DFT results

r2SCAN-L run on ZrReS4 (space group Cm) finished: DOS within ~0.2 eV of E_F = 0.269 states/eV per atom
N12 run on Ti2AlSi (space group P4/mmm) finished: DOS within ~0.2 eV of E_F = 0.632 states/eV per atom, Fermi-surface average of v_F = 4.804 10⁵ m/s, Voigt–Reuss–Hill shear modulus = 91.61 GPa, Young's modulus (Voigt–Reuss–Hill average) = 223.3 GPa, c11 = 201.5 GPa, c12 = 103.3 GPa
LDA run on Ba2CaRuO6 (space group I4/m) (remark: not the ground state) finished: DOS within ~0.2 eV of E_F = 0.632 states/eV per atom, spin polarisation near the Fermi level = 50.66 %, maximum site-projected spin moment = 0.898 μ_B
HSE06 run on Zr2WSi2 (space group P4/mbm) finished: DOS within ~0.2 eV of E_F = 0.252 states/eV per atom
r2SCAN+SOC run on Sr2PdGe (space group Amm2) finished: DOS within ~0.2 eV of E_F = 0.511 states/eV per atom, Fermi-surface average of v_F = 3.767 10⁵ m/s
optB86b-vdW+U run on Gd3ScC (space group Pm-3m) finished: DOS within ~0.2 eV of E_F = 1.234 states/eV per atom, spin polarisation near the Fermi level = 18.83 %, maximum site-projected spin moment = 7.031 μ_B
LDA run on MgW4AlC2 (space group P-6m2) finished: DOS within ~0.2 eV of E_F = 0.540 states/eV per atom
PBEsol run on LuC8 (space group P6/mmm), in the LaC8 lattice finished: DOS within ~0.2 eV of E_F = 0.258 states/eV per atom
LDA run on SrNiPtZn2 (space group Cmcm) (remark: doubtful) finished: DOS within ~0.2 eV of E_F = 0.337 states/eV per atom
HSE06 run on AuSiP2 (space group P-4m2) finished: DOS within ~0.2 eV of E_F = 0.339 states/eV per atom, Fermi-surface average of v_F = 4.861 10⁵ m/s
rVV10 run on AgCuAl (space group P-3m1) finished: DOS within ~0.2 eV of E_F = 0.225 states/eV per atom
HSE06 run on ZrVInC (space group P-3m1) finished: DOS within ~0.2 eV of E_F = 0.424 states/eV per atom
LDA run on TiTa2NbC4 (space group Pmm2) finished: DOS within ~0.2 eV of E_F = 0.335 states/eV per atom
optB86b-vdW run on WPtNi (space group I4mm) finished: DOS within ~0.2 eV of E_F = 0.900 states/eV per atom, Fermi-surface average of v_F = 3.647 10⁵ m/s, isotropically averaged Drude plasma energy = 5.692 eV, Drude ħω_p (ab-plane component) = 6.198 eV, intraband plasma frequency ω_p (E ∥ c) = 4.514 eV, direction-averaged ρλ = 7.328 10⁻¹⁶ Ω m²
r2SCAN+SOC run on TaMo (space group Cmme) finished: DOS within ~0.2 eV of E_F = 0.675 states/eV per atom, Fermi-surface average of v_F = 5.865 10⁵ m/s
r2SCAN+SOC run on TiNbMoP3 (space group R3) finished: DOS within ~0.2 eV of E_F = 0.174 states/eV per atom
r²SCAN run on Zr2AuZn (space group Pmm2) finished: DOS within ~0.2 eV of E_F = 0.917 states/eV per atom, Fermi-surface average of v_F = 2.885 10⁵ m/s, isotropically averaged Drude plasma energy = 3.848 eV, direction-averaged ρλ = 13.61 10⁻¹⁶ Ω m²
HISS run on WTiSi3C5 (space group P3m1), -2.4% strain along [11-20], no Poisson relaxation (remark: doubtful: the cells may differ in a second way, such as a distortion that only some of them made, so their differences needn't come from the stated change) finished: DOS within ~0.2 eV of E_F = 0.128 states/eV per atom, strain energy = 4.808 meV per atom, stress along the uniaxial loading direction (positive for tension) = -9.398 GPa
PBEsol run on MoTaAlC (space group P63mc) finished: DOS within ~0.2 eV of E_F = 0.414 states/eV per atom, Voigt–Reuss–Hill shear modulus = 131.5 GPa, Young's modulus (Voigt–Reuss–Hill average) = 324.6 GPa, c11 = 361.2 GPa, c12 = 91.37 GPa, c13 = 149.0 GPa
PBEsol run on Ti5Pd (space group Cmmm), +1% strain applied along the [100] axis finished: DOS within ~0.2 eV of E_F = 1.369 states/eV per atom, strain energy = 0.405 meV per atom, stress along the uniaxial loading direction (positive for tension) = 0.188 GPa
r2SCAN+SOC run on TiNi4Ga (space group Cmmm) finished: DOS within ~0.2 eV of E_F = 0.754 states/eV per atom
WC run on HgPbSnSe3 (space group P3m1) finished: DOS within ~0.2 eV of E_F = 0.156 states/eV per atom
MS-PBEl run on Nb2BSb (space group P63/mmc) finished: DOS within ~0.2 eV of E_F = 0.336 states/eV per atom
WC run on MoAl (space group P63/mmc) finished: DOS within ~0.2 eV of E_F = 0.664 states/eV per atom, Fermi-surface average of v_F = 5.822 10⁵ m/s